First-principles data

- chalcopyrite CuInSe2 (I-42d), Sn substituting for In, 1 in 8: DFT-PBE substitutional energy 0.9 eV
- monoclinic indium gallium arsenide (In2Ga3As5) (Cm), Cd(In) center (site 1 of 2), 1 in 6: r2SCAN+rVV10 substitutional energy 0.9 eV
- orthorhombic lead zirconium titanium oxide (Pb3ZrTi2O9) (Pmm2), Cu(Pb) center (site 2 of 2), 1 in 6: DFT-PBEsol substitutional energy 2.1 eV
- trigonal MoVS3Se (P3m1), Nb(V) center, 1 in 4: PBE+D3(BJ) substitutional energy -0.3 eV
- tetragonal HfZrSi2O8 (I-4m2), Bi(Si) center (site 2 of 2), 1 in 6: SevenNet-l3i5 (machine-learned potential) substitutional energy 8.6 eV
- rhombohedral Ag-Li-Al-Sn compound AgLi5AlSn (R3m), Mg(Ag) center, 1 in 4: PET-OMAD-S (machine-learned potential) substitutional energy 0.2 eV
- tetragonal gallium aluminum phosphide (GaAlP2) (P-4m2), Hg(Ga) center, 1 in 8: DFT (r2SCAN) (remark: doubtful) substitutional energy 2.3 eV
- hexagonal niobium tungsten selenide (NbWSe4) (P-6m2), vanadium substituting for tungsten, 1 in 4: r2SCAN+D3(BJ) substitutional energy -0.3 eV
- rhombohedral Cd2Zn3S3Te2 (R3m), Cl(Te) center (site 2 of 2), 1 in 8: r2SCAN+D3(BJ)-ATM (remark: doubtful) substitutional energy 0.5 eV
- orthorhombic zirconium phosphide (ZrP2) (Pnma), Nb(Zr) center, 1 in 8: PET-OMat-S (machine-learned potential) substitutional energy 1.4 eV
- orthorhombic AlB2P2As (Imm2), Sn(Al) center, 1 in 5: DFT-PBE (remark: doubtful: it includes the strain energy of another functional's geometry) substitutional energy 2.3 eV
- orthorhombic manganese vanadium oxide (MnVO4) (Cmmm), Sn(Mn) center, 1 in 4: DFT (LDA) (remark: doubtful) substitutional energy 0.5 eV
- trigonal Mo4S3Se2Te3 (P3m1), Fe(Mo) center (site 2 of 4), 1 in 12: PBE+D3(BJ) substitutional energy 1.7 eV
- rhodochrosite (MnCO3) (R-3c), Ga substituting for Mn, 1 in 8: DFT (r2SCAN) (remark: doubtful: it includes the strain energy of another functional's geometry) substitutional energy 2.8 eV
- rhombohedral gold antimonide (Au5Sb) (R32), Sn(Sb) center, 1 in 4: DFT-PBEsol (remark: doubtful) substitutional energy -0.6 eV
- tetragonal sodium aluminum silicide (NaAlSi) (P4/nmm), Fe(Al) center, under +0.75% of biaxial strain in the (001) plane, 1 in 8: DFT-PBEsol substitutional energy 0.6 eV
- trigonal Y2CH2 (P-3m1), B(C) center, 1 in 6: SCAN (remark: doubtful: it includes the strain energy of another functional's geometry) substitutional energy 1.9 eV
- β-Si3N4 (P63/m), C substituting for N (site 1 of 2), 1 in 16: PBE+D3(BJ) (remark: doubtful: it includes the strain energy of another functional's geometry) substitutional energy 3.8 eV
- SrCo2As2 (I4/mmm), Ni substituting for Co, 1 in 10: MACE-MPA-0 (machine-learned potential) substitutional energy 0.0 eV
- tetragonal mercury indium telluride (Hg5In2Te8) (I-4m2), Ag(Hg) center (site 1 of 2), 1 in 10: DFT-PBEsol (remark: doubtful) substitutional energy 0.6 eV
- monoclinic CsHSO4, F(O) center (site 3 of 4), 1 in 16: DFT-PBE substitutional energy 0.4 eV
- orthorhombic cobalt nickel silicide (Co3NiSi8) (Cmmm), Ru(Co) center (site 2 of 2), 1 in 6: AM05 (remark: doubtful: it includes the strain energy of another functional's geometry) substitutional energy 1.1 eV
- tetragonal PtS, N(S) center, under -1% of biaxial strain in the (001) plane, 1 in 16: DFT-PBEsol substitutional energy 2.8 eV
- orthorhombic Ta-Re compound TaRe (Cmmm), Mn(Re) center, 1 in 16: PET-OMat-S (machine-learned potential) substitutional energy 0.4 eV